Q: What does hybrid DFT (HSE06) give for K$_4$Li$_2$AlGaP$_4$ (I222) (under biaxial strain of +0.75% in the (001) plane)?
A: The cell volume per atom is 23.3 Å3/atom.

Task: estimate the vdW-DF2 result for In$_2$Al$_4$As$_3$Bi$_3$ (P3m1).
Answer: frequency of the lowest Γ-point optical mode (negative values denote imaginary frequencies) 24.44 cm⁻¹

Task: estimate the DFT (r2SCAN) result for Hf$_3$CuCo$_2$ (P$\bar{3}$m1).
Answer: density of states within about 0.4 eV of the Fermi energy 0.538 states/eV per atom, spin polarization ratio near the Fermi energy 34.80 % and largest atomic spin magnetic moment 1.374 μB

Task: estimate the OFR2 result for Ga$_3$As$_2$Sb (P$\bar{3}$m1).
Answer: density of states within about 0.2 eV of the Fermi energy 0.407 states/eV per atom